Calculated properties

RPBE//rev-vdW-DF2 run on Mo(HBr)(NH₂)* → Mo(NH₂)* + HBr* on the Mo/N-terminated β-Mo₂N(001) surface (remark: this method puts whole depositions too far uphill) finished: energy change of the surface reaction, each species adsorbed on its own = 0.31 eV
rev-vdW-DF2 run on the reaction Ti(HN(CH3)2)(N(CH3)2)2(NH2)(Cp)* → Ti(N(CH3)2)2(NH2)(Cp)* + HN(CH3)2* on N/Ti-terminated TiN(100) (remark: this method puts whole depositions too far uphill) finished: energy change of the surface reaction, each species adsorbed on its own = -1.73 eV